Calculated properties

Within SCAN+rVV10, a vanadium-for-Ti substitution in tetragonal Hf<sub>2</sub>ZrTiO<sub>8</sub> (space group P-42m) (substitution level 1/4) is found to have a calculated gap between filled and empty levels of 0.749 eV.

Within SG4, a Se-for-As substitution (site 2 of 4) in monoclinic In<sub>2</sub>AlAs<sub>2</sub>Sb (space group Cm) (25% Se doping) is found to have a calculated gap between filled and empty levels of 0.000 eV.

Ag substituting for Mo in alpha-MoO3 (space group Pnma) (12.5% Ag) was studied in HSE06, where its calculated gap between filled and empty levels equals 1.062 eV, its net spin moment of the cell equals 2.997 μB and its largest spin moment on one atom equals 0.906 μB.

Within TM, neutral antisite Sb on the P sublattice (site 1 of 2) in monoclinic Ga<sub>7</sub>P<sub>2</sub>Sb<sub>5</sub> (space group Cm) (42-atom simulation cell) is found to have a calculated gap between filled and empty levels of 0.000 eV.

Within PBEsol, a P-for-Si substitution in trigonal Ge<sub>2</sub>Si (space group P31m) (substitution level 1/12) is found to have a calculated gap between filled and empty levels of 0.000 eV.

A two-dimensional structure of PdF<sub>4</sub> (palladium(IV) fluoride) was studied in r²SCAN, where its calculated gap between filled and empty levels equals 0.000 eV.

Within PBEsol+D3, a Ge-for-Ga substitution in tetragonal Ga<sub>4</sub>NPAs<sub>2</sub> (space group I-42m) (substitution level 1/16) is found to have a calculated gap between filled and empty levels of 0.000 eV.

Within PBEsol, neutral antisite Hg on the Cd sublattice in rhombohedral CdHgSeTe (space group R3m) (28-atom simulation cell) is found to have a calculated gap between filled and empty levels of 0.000 eV.

Within r2SCAN+D3(BJ), a Bi-for-Sb substitution (site 2 of 3) in trigonal Sb<sub>3</sub>Te<sub>2</sub>S (space group P-3m1) (substitution level 1/18) is found to have a calculated gap between filled and empty levels of 0.038 eV.

Within MN15, Hg substituting for Cu in delafossite YCuO2 (space group R-3m) (1 in 7) is found to have a calculated gap between filled and empty levels of 2.884 eV, a net spin moment of the cell of 1 μB and a largest spin moment on one atom of 0.305 μB.

Within LDA, an I-for-Se substitution (next to 3 Sb) in monoclinic Ge<sub>2</sub>Sb<sub>4</sub>Se<sub>3</sub>Te<sub>5</sub> (space group Cm) (substitution level 1/9) is found to have a calculated gap between filled and empty levels of 0.000 eV.

Within HSE06, a Si-for-In substitution in monoclinic InAsS (space group P2<sub>1</sub>/m) (substitution level 1/8) is found to have a calculated gap between filled and empty levels of 0.000 eV.

Within HSE06, a Pd-for-Cu substitution in stannite Cu<sub>2</sub>HgSnSe<sub>4</sub> (substitution level 1/8) is found to have a calculated gap between filled and empty levels of 0.000 eV.

Re substituting for Al (next to 1 N) in Al6C3N2 (space group R-3m) (1 in 24) was studied in HSEsol, where its calculated gap between filled and empty levels equals 0.000 eV.

A Si-for-Al substitution (next to 4 P) in rhombohedral InAl<sub>3</sub>P<sub>3</sub>Sb (space group R3m) (substitution level 1/12) was studied in PBEsol, where its calculated gap between filled and empty levels equals 0.000 eV.

A neutral Ag vacancy (site 2 of 2) in AgPS4 (space group P-1) (36-atom cell) was studied in HISS, where its calculated gap between filled and empty levels equals 1.524 eV, its net spin moment of the cell equals 1 μB and its largest spin moment on one atom equals 0.263 μB.

S substituting for As (8-fold site) in CsMg4As3 (space group P4/mmm) (1 in 12) was studied in PBE0, where its calculated gap between filled and empty levels equals 0.000 eV.

trigonal Hg<sub>2</sub>ZnSeTe<sub>2</sub> (space group P3m1) was studied in LDA, where its calculated gap between filled and empty levels equals 0.000 eV.

A Ge-for-P substitution in monoclinic Zn<sub>2</sub>Si<sub>2</sub>PAs<sub>3</sub> (space group C2) (substitution level 1/4) was studied in HSE06, where its calculated gap between filled and empty levels equals 0.000 eV.

Within BEEF-vdW, neutral antisite Pd on the Lu sublattice in trigonal LuPdAs (space group P31m) (27-atom simulation cell) is found to have a calculated gap between filled and empty levels of 0.000 eV.

Within DSH+SOC, ZnBiO3 (space group P-1) is found to have a calculated gap between filled and empty levels of 2.587 eV.

A neutral vacant Br site in monoclinic BaH<sub>2</sub>O<sub>7</sub>Br<sub>2</sub> (space group C2/c) (24-atom simulation cell) was studied in PBEsol+SOC, where its calculated gap between filled and empty levels equals 1.090 eV.

An Au-for-Hg substitution (next to 4 Te) in orthorhombic CdHg<sub>2</sub>STe<sub>2</sub> (space group Imm2) (substitution level 1/10) was studied in HSE06, where its calculated gap between filled and empty levels equals 0.000 eV.

Within PBEsol, an In-for-Cd substitution (site 4 of 6) in rhombohedral Cd<sub>6</sub>HgS<sub>4</sub>Se<sub>3</sub> (space group R3m) (substitution level 1/18) is found to have a calculated gap between filled and empty levels of 0.000 eV.